Simulation summary

We ran r²SCAN on RbTaO3 (space group Pm-3m) and found that its net magnetic moment μ is 0.00 Bohr magnetons per atom.
We ran PBEsol on Nb2ReAu2 (space group I4/mmm) and found that its cell volume per atom is 16.5 Å³ per atom.